Computed values

r²SCAN-D4//ωB97X-D3(BJ) run on gas-phase dissociative ionization e⁻ + PdCl2(tmeda) → PdCl(tmeda)⁺ + Cl + 2 e⁻, tmeda: tetramethylethylenediamine (remark: not checked against measurements) finished: thermochemical threshold Eth(0 K) = 9.71 eV